DFT results

Calculations on layered LiNbO$_{2}$ (0001) on a trigonal ZrSe$_{2}$ (0001) substrate with r2SCAN+rVV10 with HSE06 band edges yield a valence offset (film less substrate) of 0.449 eV and a conduction offset (film less substrate) of 1.96 eV.

Calculations on Sn (100) bonded to rhombohedral trifluoride-structured AlF$_{3}$ (11$\bar{2}$0) with r2SCAN+rVV10 with HSE06 band edges yield an electron barrier of 1.91 eV.

With r2SCAN+rVV10, we obtain for P3121 Te(10-10) on P212121 BaSiO3(001) a work of separation of 0.308 J/m², a shortest distance across of 2.61 Å and an interface dipole of 0.477 eV.

Calculations on a fcc Cu (111) contact on orthorhombic Al$_{4}$CO$_{4}$ (110) with r2SCAN+rVV10 with HSE06 band edges (remark: this method failed a lab check: a barrier's change between two metals on one substrate) yield an electron barrier of 2.59 eV and a hole barrier of 2.61 eV.

Calculations on monoclinic La$_{2}$Si$_{2}$O$_{7}$ (011) on an orthorhombic LaGaO$_{3}$ (100) substrate, lattice match 2 with r2SCAN+rVV10 with HSE06 band edges yield a valence offset (film less substrate) of -0.313 eV and a conduction offset (film less substrate) of 1.13 eV.

Calculations on Fm-3m MgO(100) on Fm-3m NiO(100) with r2SCAN+rVV10 yield a work of separation of 2.64 J/m², a shortest distance across of 2.09 Å and an interface dipole of -1.01 eV.

With r2SCAN+rVV10, we obtain for rhombohedral Y$_{2}$C (0001) on an InSe (0001) [P6$_{3}$/mmc] substrate a shortest distance across of 2.80 Å and an interface dipole of -0.889 eV.

Calculations on trigonal BaMg$_{2}$As$_{2}$ (0001) on a cubic Si (111) substrate with r2SCAN+rVV10 yield a shortest distance across of 2.43 Å.

Calculations on Fm-3m Al(100) on Pa-3 CoS2(100) with r2SCAN+rVV10 yield a work of separation of 1.17 J/m², a shortest distance across of 2.34 Å and a contact potential of -0.511 eV.

Calculations on orthorhombic CaNb$_{2}$O$_{4}$ (100) on a cubic BaZrO$_{3}$ (100) substrate with r2SCAN+rVV10 yield a work of separation of 0.957 J/m², a shortest distance across of 2.15 Å and an interface dipole of 1.19 eV.

With r2SCAN+rVV10, we obtain for trigonal Sc$_{2}$C (10$\bar{1}$0) on a hexagonal SrCuAs (11$\bar{2}$0) substrate, lattice match 3 a shortest distance across of 1.96 Å and an interface dipole of -0.203 eV.

With r2SCAN+rVV10 with HSE06 band edges, we obtain for Fm-3m Al(100) on R-3m LaCuO2(01-12), fit 2 (remark: this method failed a lab check: a barrier's change between two metals on one substrate) an electron barrier of 1.02 eV and a hole barrier of 2.80 eV.

Calculations on cubic CaS (100) on a tetragonal Si$_{3}$Ge (110) [diamond structure (100)] substrate with r2SCAN+rVV10 yield a work of separation of 0.761 J/m², a shortest distance across of 2.33 Å and an interface dipole of -2.21 eV.

Calculations on a fcc Cu (110) contact on orthorhombic Zn$_{2}$SnO$_{4}$ (100) [spinel (110)] with r2SCAN+rVV10 with HSE06 band edges (remark: this method failed a lab check: a barrier's change between two metals on one substrate) yield an electron barrier of 0.224 eV and a hole barrier of 2.59 eV.

With r2SCAN+rVV10, we obtain for hexagonal CdS (10$\bar{1}$0) on an orthorhombic AlInN$_{2}$ (110) [wurtzite (10-10)] substrate a work of separation of 0.976 J/m², a shortest distance across of 1.80 Å and an interface dipole of 1.13 eV.

Calculations on a hexagonal Sr (10$\bar{1}$0) contact on trigonal CaMg$_{2}$Bi$_{2}$ (0001), lattice match 2 with r2SCAN+rVV10 with HSE06 band edges (remark: this method failed a lab check: a barrier's change between two metals on one substrate) yield an electron barrier of 0.00666 eV.